First-principles data

Within DFT (PBE), monoclinic Zr4CoPt3Si4 [Pm, No. 6] is found to have a volume of 16.1 Å³/atom.
Within r2SCAN meta-GGA, trigonal In2Al4As4BiP [P3m1, No. 156] (at 4.5 GPa) is found to have a lattice constant a of 4.047 Å, a density of 5.069 g/cm³, a mean distance to the nearest neighbour of 2.451 Å, a shortest distance from Al to its first shell of neighbours of 2.319 Å, a longest distance from Al to its first shell of neighbours of 2.678 Å and a change in volume of -6.172 %.
Within AM05, L12 Pt3Zn (+3% uniaxial strain along [001]) (remark: doubtful) is found to have a mean Fermi velocity of 4.064 10⁵ m/s.
Within WC, monoclinic In2Al4Sb3As3 [Cm, No. 8] is found to have an energy of formation of -0.23 eV/atom.